Simulation summary

Formula & System & Theory & Remark & Segregation energy from the film's middle (negative if favorable) [eV per Si] \\
\hline
free-standing (001) slab of polar orthorhombic (Pca21) HfO$_{2}$ with 6 cation layers & polar axis along c, 1×2 supercell (52 Å²) with 2 OH⁻ adsorbed on the positive surface and 2 H⁺ on the negative, 1 Si substituting for Hf in the positive surface's outermost cation layer & LDA on r²SCAN+rVV10 geometries & the same calculation in r2SCAN+rVV10 missed its lab check & -1.443 \\
a free-standing (-111) film of 6 cation layers cut from monoclinic (P21/c) Hf0.5Zr0.5O2 & Hf and Zr in alternate planes, bare, doped with 1 Si for Hf per 44 Å² cell, dopants in the second cation layer & PBEsol on r²SCAN+rVV10 geometries & the same calculation in r2SCAN+rVV10 missed its lab check & -0.014 \\